Calculated properties

formula, space group, theory, result
KAuAsS₃, C2/m, r²SCAN+rVV10, electron effective mass for density of states calculations 0.76 m0; electron effective density of states (Nc) at 300 K 1.7e+19 cm⁻³; energy separation between the two lowest conduction bands 0.81 eV; mh* 0.83 m0; hole density-of-states effective mass 1.1 m0; valence-band effective DOS at 300 K 2.8e+19 cm⁻³
AmBO₃, Pnma, r2SCAN, electron effective mass for density of states calculations 15 m0; electron effective density of states (Nc) at 300 K 1.5e+21 cm⁻³; splitting between the lowest CB and the next like-spin CB 0.00 eV; hole density-of-states effective mass 40 m0; valence-band effective DOS at 300 K 6.4e+21 cm⁻³; ΔE to next VB (same spin) 0.00 eV